compound & symmetry & case & method & remark & result \\
\hline
ecandrewsite (zinc metatitanate) & - & (0001) face & r2SCAN & - & E$_{ads}$(H$_2$O) on a metal or metalloid ion -0.82 eV; E$_{ads}$(CO) on a metal or metalloid ion -0.44 eV; adsorption energy difference (CO minus H$_2$O) at a metal or metalloid cation site 0.39 eV \\
SrGd$_2$O$_4$(001) slab & No. 62 & - & r2SCAN & with the H2O split & E$_{ads}$(H$_2$O) on a metal or metalloid ion -1.62 eV; adsorption energy difference (H$_2$O minus NH$_3$) at a metal or metalloid cation site -0.74 eV \\
LaFeTeO$_6$(0001) slab & No. 163 & on: cation & r2SCAN+U & with the H2O split & E$_{ads}$(H$_2$O) on a metal or metalloid ion -1.66 eV; adsorption energy difference (CO minus H$_2$O) at a metal or metalloid cation site 1.26 eV \\
Li4Cr2Ti3V3O16 & P1 & (1-10) surface, on: cation & r2SCAN+U & with the H2O split & E$_{ads}$(H$_2$O) on a metal or metalloid ion -1.18 eV; adsorption energy difference (H$_2$O minus NH$_3$) at a metal or metalloid cation site -0.05 eV \\
NaV$_4$O$_8$(010) slab & No. 8 & - & r2SCAN+U & - & E$_{ads}$(H$_2$O) on a metal or metalloid ion -1.07 eV; E$_{ads}$(CO) on a metal or metalloid ion -0.30 eV; adsorption energy difference (CO minus H$_2$O) at a metal or metalloid cation site 0.77 eV \\
Ni2GeO4 & Fd-3m & (100) surface & r2SCAN+U & with the H2O split & E$_{ads}$(H$_2$O) on a metal or metalloid ion -1.98 eV \\
Zn2InGaO5 & P63/mmc & (10-10) surface & r2SCAN & - & E$_{ads}$(H$_2$O) on a metal or metalloid ion -1.19 eV; E$_{ads}$(NH$_3$) on a metal or metalloid ion -1.27 eV; adsorption energy difference (H$_2$O minus NH$_3$) at a metal or metalloid cation site 0.08 eV \\
BaMn$_8$O$_{16}$(10$\bar{1}$) slab & No. 13 & - & r2SCAN+U & - & E$_{ads}$(H$_2$O) on a metal or metalloid ion -1.17 eV; E$_{ads}$(NH$_3$) on a metal or metalloid ion -1.08 eV; adsorption energy difference (H$_2$O minus NH$_3$) at a metal or metalloid cation site -0.09 eV \\
Li$_2$NiW$_2$O$_8$($\bar{1}$11) slab & No. 2 & - & r2SCAN+U & - & E$_{ads}$(H$_2$O) on a metal or metalloid ion -0.94 eV; E$_{ads}$(NH$_3$) on a metal or metalloid ion -0.89 eV; adsorption energy difference (H$_2$O minus NH$_3$) at a metal or metalloid cation site -0.05 eV \\
distrontium diborate(100) slab & No. 14 & on: cation & r2SCAN & - & E$_{ads}$(H$_2$O) on a metal or metalloid ion -1.10 eV; E$_{ads}$(NH$_3$) on a metal or metalloid ion -0.77 eV; adsorption energy difference (H$_2$O minus NH$_3$) at a metal or metalloid cation site -0.34 eV \\
Ge2V2O7 & C2/c & (11-1) surface & r2SCAN+U & - & E$_{ads}$(H$_2$O) on a metal or metalloid ion -1.09 eV; E$_{ads}$(CO) on a metal or metalloid ion -0.50 eV; adsorption energy difference (CO minus H$_2$O) at a metal or metalloid cation site 0.60 eV \\
Sr$_3$Ir$_2$O$_7$(100) slab & No. 13 & - & r2SCAN & with the H2O split & E$_{ads}$(H$_2$O) on a metal or metalloid ion -1.30 eV; adsorption energy difference (CO minus H$_2$O) at a metal or metalloid cation site 0.98 eV \\
YWO$_4$(010) slab & No. 65 & - & r2SCAN+U & - & E$_{ads}$(H$_2$O) on a metal or metalloid ion -1.13 eV; E$_{ads}$(NH$_3$) on a metal or metalloid ion -1.10 eV; adsorption energy difference (H$_2$O minus NH$_3$) at a metal or metalloid cation site -0.03 eV \\
Sr2CoGe2O7 & P-421m & (001) surface, on: cation & r2SCAN+U & with the H2O split & E$_{ads}$(H$_2$O) on a metal or metalloid ion -1.71 eV; adsorption energy difference (H$_2$O minus NH$_3$) at a metal or metalloid cation site -0.88 eV \\
Ca$_2$VO$_3$(10$\bar{1}$2) slab & No. 164 & - & r2SCAN+U & with the H2O split & E$_{ads}$(H$_2$O) on a metal or metalloid ion -1.07 eV; adsorption energy difference (CO minus H$_2$O) at a metal or metalloid cation site -0.09 eV \\
beta-iron sesquioxide(111) slab & - & on: cation & r2SCAN & with the H2O split & E$_{ads}$(H$_2$O) on a metal or metalloid ion -1.08 eV; adsorption energy difference (H$_2$O minus NH$_3$) at a metal or metalloid cation site -0.09 eV \\